Relaxed structures from a DFT study of these cases:
- C on O's site with added H near the interface of amorphous SiO2 on β-Ga2O3(-201)
- C on O's site near the interface of amorphous SiO2 on β-Ga2O3(-201)

They can include metastable forms and reference structures, such as a clean host or a free molecule. Learned potentials proposed many of the starting structures, and made any amorphous part.

A periodic cell (CGa60O155Si33, charge +3, net moment 1 μB), relaxed in r2SCAN:
249
Lattice="10.5862 0 0 0.3246 10.5813 0 0 0 27.0751" pbc="T T T"
Ga 7.991 0.534 0.304
Ga 4.095 6.769 0.266
Ga 10.265 2.861 0.56
Ga 1.75 4.728 0.646
O 9.754 1.093 0.819
O 3.495 5.124 0.885
O 5.797 7.11 0.917
O 8.039 9.345 0.851
O 8.989 6.536 1.035
O 2.034 0.326 1.209
O 1.383 3.036 1.191
Ga 6.369 8.782 1.238
O 10.769 8.867 1.222
O 3.029 7.947 1.336
O 6.931 1.58 1.35
O 4.07 2.334 1.435
O 6.284 4.453 1.43
O 9.079 3.83 1.534
O 5.113 10.047 1.452
O 0.831 5.931 1.669
Ga 0.136 0.05 2.219
Ga 5.295 1.148 2.227
Ga 7.446 3.186 2.188
Ga 4.545 4.034 2.153
Ga 9.039 8.392 2.195
Ga 6.57 6.065 2.336
Ga 3.506 9.555 2.345
Ga 2.451 2.047 2.401
Ga 1.476 7.5 2.373
Ga 9.692 5.424 2.497
O 7.193 7.96 2.95
O 9.513 10.001 3.204
O 0.769 1.462 3.327
O 5.769 2.809 3.334
O 1.719 9.246 3.277
O 3.466 0.683 3.428
O 7.96 5.298 3.437
O 10.053 7.251 3.388
O 3.024 3.59 3.482
O 5.105 5.581 3.459
O 6.309 0.08 3.61
O 8.479 2.263 3.619
O 10.7 4.36 3.736
O 4.505 8.502 3.668
O 2.307 6.49 3.777
Ga 8.012 0.556 4.052
Ga 10.188 2.654 4.116
Ga 1.838 4.765 4.194
Ga 4.038 6.824 4.221
Ga 6.181 9 4.195
Ga 5.578 3.019 5.079
Ga 1.577 9.306 5.136
Ga 9.946 7.24 5.232
Ga 3.388 0.887 5.251
Ga 7.75 5.183 5.263
O 7.213 3.512 5.838
O 7.9 0.622 5.949
O 5.053 1.402 5.861
O 9.436 5.602 5.888
O 1.021 7.706 5.865
O 3.193 9.803 5.865
O 0.398 10.493 5.906
O 10.068 2.759 6.023
O 8.731 8.399 6.005
O 2.24 2.07 6.109
O 1.68 4.858 6.098
O 6.579 6.356 6.07
O 3.848 6.949 6.092
O 6.016 9.109 6.055
O 4.569 4.029 6.334
Ga 0.664 1.434 6.908
Ga 9.408 9.944 6.898
Ga 6.111 0.25 7.003
Ga 8.316 2.387 6.972
Ga 10.436 4.519 7.109
Ga 5.041 5.828 7.14
Ga 2.062 6.602 7.063
Ga 7.217 7.857 7.111
Ga 4.241 8.773 7.087
Ga 2.725 3.625 7.186
O 9.548 1.083 7.914
Ga 5.441 3.082 7.872
O 6.727 1.823 7.96
O 8.864 3.927 8.099
O 3.252 5.384 8.144
O 0.506 6.052 8.146
O 5.442 7.544 8.114
O 2.724 8.116 8.106
O 7.623 9.647 8.061
O 4.815 10.349 8.093
O 1.007 3.31 8.2
O 10.394 8.936 8.286
O 1.544 0.461 8.431
O 3.784 2.607 8.447
O 6.013 4.723 8.431
O 8.205 6.761 8.381
Ga 1.552 9.247 8.842
Ga 9.904 7.247 8.855
Ga 3.323 0.906 8.98
Ga 7.719 5.076 8.971
Ga 10.018 0.785 9.621
Ga 7.472 9.864 9.909
Ga 3.138 5.531 9.992
Ga 5.286 7.683 9.97
O 8.291 2.268 10.085
Ga 0.852 3.479 10.063
O 6.997 8.149 10.424
O 9.195 10.258 10.456
O 4.825 5.977 10.554
O 0.421 1.809 10.7
O 2.564 3.908 10.658
O 9.794 7.311 10.739
O 4.165 8.92 10.685
O 1.266 9.468 10.684
O 3.134 1.144 10.814
O 2.015 6.802 10.753
O 6.01 0.335 10.894
O 7.502 5.2 10.901
O 10.282 4.602 11.041
C 7.93 2.606 11.149
Ga 0.51 6.203 11.71
Ga 7.979 7.134 11.651
Ga 10.21 9.181 11.692
Ga 2.666 8.383 11.752
Ga 4.627 10.465 11.88
Ga 1.485 0.734 11.997
Ga 5.743 5.192 12.044
Ga 3.413 2.887 12.064
Ga 6.473 1.619 12.212
Ga 8.715 4.268 12.237
O 8.63 8.704 12.539
O 10.397 0.17 12.729
O 4.753 1.747 12.696
O 6.36 6.744 12.728
O 2.942 10.013 12.707
O 4.194 4.485 12.833
O 0.704 7.903 12.865
O 1.909 2.329 13.035
O 1.436 5.177 13.032
O 3.625 7.311 13.011
O 8.917 6.027 13.055
O 6.933 3.926 13.3
O 5.662 9.535 13.262
O 9.669 3.029 13.423
O 7.549 0.739 13.485
Ga 9.312 1.241 13.668
Ga 3.069 5.751 13.716
Ga 7.446 9.501 13.651
Ga 0.817 3.6 13.802
Ga 5.26 7.821 13.801
Si 0.575 7.95 14.509
Si 8.401 6.685 14.554
O 7.381 7.955 14.687
Si 6.968 4.015 14.967
O 0.88 9.454 14.993
O 1.668 6.898 15.075
O 9.792 7.327 15.106
O 7.812 5.37 15.32
O 4.734 7.323 15.444
O 7.643 2.637 15.548
O 0.68 4.273 15.487
O 9.336 0.609 15.55
O 5.481 4.092 15.598
O 3.107 5.194 15.684
Si 1.468 5.558 16.02
Si 0.556 10.512 16.166
O 1.196 1.209 16.334
O 3.239 2.839 16.444
Si 8.091 1.375 16.458
Si 4.148 4.162 16.495
Si 4.794 8.107 16.827
O 6.905 0.37 16.871
O 3.855 9.454 16.891
O 6.334 8.541 17.149
Si 2.141 2.085 17.368
O 0.922 6.027 17.423
O 0.434 9.649 17.489
O 8.956 1.781 17.73
O 4.4 4.639 18.011
O 4.206 7.204 18.045
Si 6.745 9.832 18.02
O 8.115 4.182 18.197
O 3.041 1.151 18.293
O 1.291 3.053 18.341
Si 3.795 10.194 18.355
O 9.113 6.477 18.741
O 6.44 6.152 18.794
Si 10.731 6.342 18.828
O 5.366 10.197 18.839
Si 8.481 2.782 18.915
Si 4.834 5.974 18.879
Si 0.95 9.297 19.01
O 8 9.553 18.999
Si 7.87 5.503 19.12
O 2.54 9.54 19.171
O 0.715 7.744 19.333
O 7.103 2.209 19.539
Si 0.648 3.515 19.781
O 0.54 5.128 19.798
O 9.745 2.88 19.904
O 10.5 10.191 19.886
Si 8.954 9.82 20.299
O 4.282 5.97 20.388
O 7.846 4.996 20.648
Si 6.879 1.597 21.042
O 7.967 0.423 21.147
O 1.498 3.083 21.056
O 5.371 1.048 21.19
O 9.096 8.544 21.283
O 3.256 10.385 21.726
Si 7.26 4.377 22.038
Si 4.365 5.639 21.997
O 7.299 2.76 22.071
Si 4.12 0.86 22.199
O 5.7 4.752 22.199
Si 2.317 3.382 22.425
O 3.007 4.843 22.4
O 3.507 2.314 22.463
O 0.885 8.828 22.51
Si 9.831 8.652 22.737
Si 2.145 9.827 22.83
O 4.512 6.934 22.963
O 8.242 4.938 23.175
O 1.16 0.603 23.386
O 9.261 9.999 23.451
O 4.719 0.349 23.608
O 9.355 7.341 23.558
O 1.334 3.163 23.726
O 3.074 9.21 23.996
Si 8.27 6.251 24.115
O 6.753 6.738 24.236
Si 0.816 1.782 24.404
Si 5.212 7.162 24.44
O 9.817 1.63 24.713
Si 4.397 9.903 24.66
Si 8.945 0.231 24.838
O 5.417 8.708 24.941
O 7.608 0.656 25.61
O 8.706 5.812 25.595
O 4.293 6.48 25.573
O 1.497 1.526 25.884
O 9.91 9.703 25.874
O 3.679 0.091 26.038
O 0.259 7.22 26.279
O 1.798 9.415 26.291
Si 2.19 0.247 26.63
Si 0.375 8.783 26.635
O 10.715 4.611 26.667
Si 9.801 6.037 26.726

A periodic cell (CGa60O155Si33, charge +3, net moment 1 μB), relaxed in r2SCAN:
249
Lattice="10.5862 0 0 0.3246 10.5813 0 0 0 27.0751" pbc="T T T"
Ga 8 0.554 0.314
Ga 4.09 6.798 0.273
Ga 10.269 2.875 0.585
Ga 1.75 4.747 0.664
O 9.766 1.103 0.831
O 3.497 5.148 0.885
O 5.795 7.136 0.92
O 8.043 9.366 0.866
O 8.988 6.547 1.048
O 2.042 0.332 1.219
O 1.392 3.047 1.195
O 10.773 8.873 1.239
Ga 6.371 8.805 1.252
O 6.942 1.603 1.361
O 4.079 2.357 1.444
O 6.287 4.476 1.438
O 3.026 7.969 1.357
O 5.118 10.07 1.474
O 9.083 3.845 1.554
O 0.832 5.945 1.694
Ga 0.147 0.062 2.237
Ga 5.304 1.171 2.238
Ga 7.45 3.209 2.208
Ga 4.547 4.061 2.156
Ga 9.039 8.408 2.211
Ga 6.568 6.088 2.341
Ga 2.459 2.069 2.41
Ga 1.472 7.524 2.395
Ga 3.506 9.58 2.368
Ga 9.694 5.439 2.516
O 7.192 7.979 2.958
O 9.523 10.012 3.223
O 0.775 1.479 3.342
O 5.781 2.834 3.341
O 1.708 9.276 3.309
O 3.469 0.712 3.437
O 7.956 5.311 3.444
O 10.041 7.262 3.408
O 3.023 3.619 3.485
O 5.098 5.611 3.462
O 6.32 0.103 3.62
O 8.489 2.279 3.647
O 4.507 8.526 3.673
O 10.696 4.373 3.763
O 2.302 6.513 3.792
Ga 8.023 0.568 4.068
Ga 10.201 2.663 4.153
Ga 1.835 4.788 4.208
Ga 4.031 6.855 4.228
Ga 6.18 9.025 4.203
Ga 5.579 3.043 5.083
Ga 1.549 9.37 5.177
Ga 3.366 0.934 5.259
Ga 7.742 5.216 5.266
Ga 9.936 7.27 5.254
O 5.041 1.434 5.861
O 7.211 3.549 5.86
O 9.419 5.629 5.924
O 1.008 7.747 5.876
O 3.193 9.841 5.859
O 7.91 0.633 5.964
O 6.57 6.411 6.038
O 8.733 8.439 6.026
O 0.395 10.557 6.003
O 2.224 2.124 6.108
O 10.063 2.786 6.062
O 1.672 4.899 6.108
O 3.829 6.996 6.1
O 6.011 9.142 6.056
O 4.572 4.072 6.319
Ga 6.108 0.271 6.988
Ga 0.677 1.495 7.04
Ga 8.323 2.394 6.954
Ga 9.405 9.98 6.972
Ga 10.436 4.535 7.12
Ga 5.036 5.879 7.112
Ga 2.049 6.66 7.086
Ga 7.212 7.891 7.101
Ga 4.205 8.822 7.109
Ga 2.745 3.664 7.166
O 6.727 1.839 7.927
Ga 5.476 3.142 7.863
O 9.49 1.151 8.02
O 3.247 5.421 8.135
O 5.422 7.583 8.102
O 2.674 8.193 8.127
O 7.603 9.656 8.079
O 4.859 10.369 8.115
O 1.021 3.322 8.193
O 8.886 3.901 8.199
O 0.504 6.056 8.167
O 10.378 8.947 8.299
O 1.667 0.504 8.377
O 6.033 4.804 8.375
O 8.199 6.784 8.384
O 3.823 2.666 8.451
Ga 9.905 7.265 8.845
Ga 1.495 9.384 8.855
Ga 3.375 0.955 8.961
Ga 7.728 5.1 8.979
Ga 9.37 1.261 9.837
Ga 5.243 7.684 9.944
Ga 7.402 9.803 9.924
Ga 3.114 5.518 9.974
Ga 0.838 3.465 10.053
O 6.819 2.98 10.194
O 6.953 8.102 10.447
O 4.814 5.968 10.517
O 9.107 10.251 10.46
O 0.305 1.815 10.644
O 2.539 3.9 10.646
C 7.624 2.279 10.7
O 9.792 7.325 10.736
O 4.167 8.921 10.708
O 1.286 9.471 10.72
O 3.125 1.163 10.806
O 2.017 6.789 10.756
O 7.562 5.239 10.947
O 6.009 0.301 10.966
O 10.252 4.591 11.053
Ga 10.19 9.192 11.644
Ga 0.507 6.215 11.703
Ga 7.976 7.129 11.662
Ga 2.653 8.379 11.749
Ga 1.438 0.681 11.886
Ga 4.612 10.448 11.923
Ga 3.406 2.829 12.02
Ga 5.733 5.192 11.964
Ga 8.743 4.341 12.276
Ga 6.484 1.559 12.355
O 8.628 8.689 12.546
O 10.374 0.158 12.704
O 4.741 1.708 12.733
O 2.925 10.016 12.704
O 4.223 4.435 12.773
O 6.37 6.672 12.777
O 0.696 7.884 12.861
O 1.879 2.288 12.967
O 1.441 5.151 12.997
O 3.627 7.279 12.997
O 8.959 6.045 13.079
O 7.016 3.77 13.23
O 9.652 3.006 13.328
O 5.665 9.492 13.296
O 7.56 0.684 13.58
Ga 9.322 1.218 13.672
Ga 0.819 3.566 13.739
Ga 3.085 5.695 13.659
Ga 7.449 9.445 13.687
Ga 5.249 7.774 13.806
Si 0.589 7.922 14.503
Si 8.426 6.66 14.579
O 7.397 7.91 14.719
Si 7.005 3.939 14.924
O 0.909 9.426 14.979
O 1.679 6.86 15.054
O 9.812 7.307 15.136
O 7.831 5.302 15.267
O 0.681 4.23 15.429
O 7.682 2.592 15.548
O 5.5 4.03 15.508
O 4.745 7.288 15.457
O 9.388 0.595 15.552
O 3.122 5.137 15.618
Si 1.481 5.506 15.975
Si 0.605 10.483 16.156
O 1.249 1.174 16.33
O 3.275 2.807 16.437
Si 4.182 4.13 16.441
Si 8.132 1.331 16.464
Si 4.816 8.084 16.832
O 6.945 0.325 16.867
O 3.888 9.438 16.892
O 6.359 8.509 17.153
Si 2.183 2.055 17.367
O 0.95 5.953 17.392
O 0.474 9.622 17.478
O 8.98 1.746 17.74
O 4.461 4.632 17.942
Si 6.779 9.795 18.026
O 4.229 7.189 18.056
O 8.134 4.15 18.19
O 3.086 1.132 18.3
O 1.318 3.017 18.333
Si 3.831 10.171 18.359
O 9.149 6.44 18.718
O 6.476 6.133 18.783
Si 10.768 6.3 18.797
O 5.402 10.169 18.843
Si 8.499 2.754 18.918
Si 4.871 5.946 18.859
Si 0.988 9.261 18.997
O 8.032 9.519 19.004
Si 7.902 5.476 19.113
O 2.574 9.517 19.17
O 0.761 7.701 19.291
O 7.12 2.185 19.543
Si 0.673 3.484 19.772
O 0.573 5.097 19.781
O 9.767 2.857 19.899
O 10.538 10.145 19.878
Si 8.992 9.792 20.301
O 4.315 5.913 20.366
O 7.877 4.973 20.642
Si 6.914 1.57 21.049
O 8.022 0.413 21.136
O 1.512 3.057 21.052
O 5.419 0.994 21.213
O 9.123 8.526 21.296
O 3.29 10.352 21.735
Si 7.291 4.358 22.037
Si 4.393 5.612 21.984
O 7.332 2.74 22.071
Si 4.146 0.838 22.202
O 5.731 4.731 22.195
O 3.542 2.304 22.413
Si 2.344 3.362 22.411
O 3.03 4.823 22.384
O 0.904 8.809 22.527
Si 9.849 8.641 22.755
Si 2.17 9.806 22.839
O 4.53 6.911 22.947
O 8.271 4.927 23.172
O 1.19 0.59 23.378
O 9.281 9.993 23.463
O 4.711 0.372 23.639
O 9.358 7.336 23.576
O 1.377 3.143 23.722
O 3.093 9.193 24.012
Si 8.279 6.234 24.123
O 6.753 6.693 24.239
Si 0.854 1.765 24.405
Si 5.221 7.154 24.429
O 9.856 1.619 24.719
Si 4.418 9.891 24.67
Si 8.967 0.232 24.849
O 5.462 8.706 24.894
O 7.632 0.676 25.615
O 8.71 5.803 25.607
O 4.284 6.518 25.574
O 1.548 1.51 25.876
O 9.915 9.702 25.891
O 3.706 0.04 26.07
O 0.258 7.221 26.294
O 1.803 9.409 26.304
Si 2.212 0.231 26.644
O 10.717 4.62 26.687
Si 9.798 6.041 26.742
Si 0.379 8.783 26.654

A periodic cell (CGa60O155Si33, charge +3, net moment 1 μB), relaxed in r2SCAN:
249
Lattice="10.5862 0 0 0.3246 10.5813 0 0 0 27.0751" pbc="T T T"
Ga 8.003 0.573 0.308
Ga 4.098 6.812 0.263
Ga 10.274 2.894 0.581
Ga 1.752 4.769 0.659
O 9.768 1.123 0.826
O 3.498 5.169 0.886
O 5.801 7.155 0.913
O 8.049 9.386 0.867
O 8.986 6.563 1.045
O 2.05 0.349 1.21
O 1.399 3.067 1.187
Ga 6.376 8.824 1.248
O 10.776 8.89 1.237
O 3.037 7.99 1.347
O 6.947 1.623 1.355
O 4.086 2.377 1.436
O 6.291 4.495 1.434
O 5.126 10.093 1.465
O 9.088 3.865 1.551
O 0.836 5.969 1.69
Ga 0.15 0.084 2.232
Ga 5.31 1.193 2.232
Ga 7.454 3.228 2.203
Ga 4.551 4.082 2.151
Ga 9.041 8.433 2.214
Ga 6.573 6.109 2.334
Ga 2.466 2.09 2.401
Ga 1.481 7.549 2.382
Ga 3.514 9.603 2.357
Ga 9.695 5.463 2.512
O 7.194 8.003 2.958
O 9.528 10.037 3.224
O 0.781 1.503 3.331
O 5.785 2.855 3.338
O 1.718 9.301 3.297
O 3.482 0.737 3.431
O 7.958 5.332 3.441
O 10.038 7.286 3.407
O 3.028 3.644 3.471
O 5.107 5.634 3.459
O 6.326 0.13 3.622
O 8.493 2.301 3.645
O 4.514 8.553 3.668
O 10.699 4.397 3.753
O 2.309 6.543 3.782
Ga 8.029 0.592 4.074
Ga 10.207 2.687 4.143
Ga 1.84 4.816 4.188
Ga 4.038 6.88 4.22
Ga 6.185 9.053 4.204
Ga 5.592 3.068 5.079
Ga 1.56 9.399 5.163
Ga 3.389 0.958 5.254
Ga 7.745 5.245 5.263
Ga 9.934 7.306 5.253
O 5.059 1.463 5.88
O 7.218 3.575 5.861
O 9.422 5.661 5.918
O 1.012 7.78 5.865
O 3.205 9.868 5.852
O 0.077 0.002 5.98
O 7.912 0.667 5.973
O 10.071 2.817 6.049
O 8.736 8.477 6.038
O 2.233 2.149 6.077
O 1.678 4.925 6.086
O 6.579 6.429 6.059
O 3.838 7.023 6.089
O 6.023 9.177 6.059
O 4.58 4.095 6.31
Ga 6.126 0.302 7.016
Ga 0.696 1.515 7.014
Ga 8.333 2.423 6.953
Ga 9.417 10.015 6.977
Ga 2.752 3.685 7.139
Ga 10.451 4.562 7.098
Ga 5.035 5.898 7.115
Ga 2.056 6.688 7.061
Ga 7.21 7.937 7.112
Ga 4.214 8.851 7.1
Ga 5.468 3.143 7.857
O 9.526 1.177 7.994
O 6.751 1.879 7.968
O 3.246 5.444 8.108
O 0.511 6.089 8.139
O 5.431 7.613 8.091
O 2.686 8.214 8.119
O 7.602 9.712 8.121
O 4.872 10.391 8.132
O 1.033 3.344 8.164
O 8.883 3.936 8.182
O 10.386 8.987 8.304
O 1.686 0.519 8.357
O 3.812 2.677 8.428
O 6.014 4.798 8.401
O 8.201 6.834 8.376
Ga 9.917 7.296 8.828
Ga 7.717 5.15 8.922
Ga 1.512 9.404 8.856
Ga 3.38 0.973 8.98
Ga 9.471 1.289 9.807
Ga 3.097 5.574 9.941
Ga 5.247 7.779 9.925
Ga 0.905 3.478 10.025
Ga 7.375 9.933 9.986
O 6.914 2.694 10.529
O 4.788 6.063 10.457
O 6.947 8.198 10.464
O 9.097 10.356 10.498
O 0.413 1.816 10.613
C 8.097 2.664 10.634
O 2.588 3.936 10.62
O 2.01 6.828 10.744
O 9.791 7.349 10.708
O 4.155 8.982 10.708
O 1.283 9.494 10.715
O 3.158 1.197 10.819
O 7.508 5.269 10.863
O 10.324 4.63 10.966
O 6.018 0.397 11.124
Ga 7.987 7.129 11.605
Ga 10.191 9.227 11.631
Ga 0.507 6.233 11.693
Ga 5.694 5.25 11.848
Ga 2.657 8.397 11.758
Ga 1.448 0.706 11.903
Ga 3.384 2.853 12.027
Ga 4.612 10.472 11.971
Ga 8.785 4.221 12.069
O 8.652 8.675 12.531
Ga 6.345 1.702 12.563
O 10.379 0.177 12.708
O 4.247 4.459 12.726
O 6.384 6.649 12.741
O 2.911 10.026 12.717
O 0.701 7.878 12.841
O 4.597 1.689 12.881
O 1.854 2.323 12.964
O 1.451 5.161 12.988
O 8.938 5.956 12.967
O 3.651 7.284 12.986
O 6.946 3.528 13.211
O 9.649 3.018 13.342
O 5.657 9.48 13.33
O 7.562 0.696 13.541
Ga 7.453 9.445 13.638
Ga 9.32 1.231 13.679
Ga 0.799 3.593 13.748
Ga 3.095 5.707 13.653
Ga 5.289 7.745 13.814
Si 8.4 6.582 14.467
Si 0.563 7.88 14.481
O 7.401 7.865 14.651
Si 6.966 3.843 14.884
O 0.848 9.384 14.973
O 7.777 5.227 15.14
O 1.683 6.86 15.055
O 9.795 7.193 15.053
O 0.669 4.238 15.441
O 4.753 7.236 15.449
O 5.471 3.96 15.49
O 9.366 0.562 15.556
O 7.663 2.542 15.574
O 3.119 5.12 15.604
Si 1.483 5.507 15.975
Si 0.575 10.44 16.155
O 1.227 1.125 16.331
O 3.233 2.786 16.418
Si 4.162 4.092 16.425
Si 8.12 1.284 16.482
Si 4.814 8.038 16.822
O 6.93 0.283 16.879
O 3.882 9.389 16.881
O 6.358 8.465 17.141
Si 2.165 2.014 17.357
O 0.967 5.956 17.398
O 0.451 9.573 17.476
O 8.974 1.699 17.755
O 4.452 4.59 17.927
O 4.226 7.146 18.047
Si 6.767 9.746 18.026
O 8.161 4.123 18.185
O 3.095 1.096 18.27
O 1.304 2.968 18.334
Si 3.822 10.132 18.344
O 9.149 6.42 18.715
Si 4.87 5.902 18.846
O 6.475 6.085 18.765
Si 10.768 6.278 18.8
O 5.388 10.114 18.842
Si 8.503 2.726 18.92
Si 0.972 9.232 18.998
O 8.018 9.475 19.007
Si 7.907 5.447 19.105
O 2.558 9.495 19.158
O 0.753 7.676 19.316
O 7.112 2.181 19.541
Si 0.669 3.451 19.77
O 0.567 5.063 19.771
O 9.765 2.822 19.911
O 10.523 10.123 19.874
Si 8.977 9.769 20.299
O 4.32 5.879 20.356
O 7.877 4.951 20.638
Si 6.903 1.56 21.042
O 1.521 3.034 21.047
O 8.001 0.393 21.125
O 5.401 0.996 21.195
O 9.112 8.51 21.302
O 3.275 10.35 21.728
Si 7.292 4.341 22.035
Si 4.395 5.595 21.977
O 7.329 2.723 22.071
Si 4.139 0.828 22.195
O 5.732 4.716 22.197
O 3.537 2.291 22.436
Si 2.342 3.351 22.409
O 3.029 4.812 22.379
O 0.895 8.806 22.527
Si 9.841 8.634 22.757
Si 2.161 9.802 22.836
O 4.528 6.898 22.938
O 8.27 4.916 23.171
O 1.184 0.585 23.383
O 9.27 9.986 23.463
O 4.722 0.344 23.618
O 9.357 7.327 23.58
O 1.364 3.144 23.713
O 3.088 9.185 24.004
Si 8.275 6.225 24.12
O 6.751 6.69 24.228
Si 0.844 1.767 24.399
Si 5.217 7.143 24.42
O 9.844 1.624 24.704
Si 4.414 9.882 24.66
Si 8.957 0.238 24.841
O 5.45 8.693 24.9
O 7.624 0.682 25.611
O 8.702 5.802 25.608
O 4.284 6.503 25.568
O 1.535 1.52 25.872
O 9.913 9.721 25.892
O 3.701 0.051 26.05
O 0.248 7.238 26.288
O 1.802 9.419 26.3
Si 2.211 0.243 26.633
O 10.719 4.638 26.684
Si 9.792 6.055 26.738
Si 0.376 8.797 26.65
